methylated amorphous SiO2 (a model of SiOCH), with 2.8 Si-CH3 and 1.4 OH per nm², reaction Mo(C6H6)2 → Mo(C6H6)* + C6H6, 1.45 nm² cell, gas at 10 Pa | transition-state theory on rev-vdW-DF2//r²SCAN+rVV10 (remark: this method missed its lab check on sticking probabilities; a lower path may exist; a structure isn't fully relaxed; an upper limit; from a constrained structure, not a true saddle; one patch of a glass that a learned potential made; the slab may have a lower form; with estimated vibrations) | log10 of the site-normalized net reaction rate in s⁻¹ at 150 °C, with competing channels neglected: -23.3 | log10 of the site-normalized net reaction rate in s⁻¹ at 250 °C, with competing channels neglected: -18.3 | log10 of the site-normalized net reaction rate in s⁻¹ at 350 °C, with competing channels neglected: -14.8 | log10 of the site-normalized net reaction rate in s⁻¹ at 450 °C, with competing channels neglected: -12.4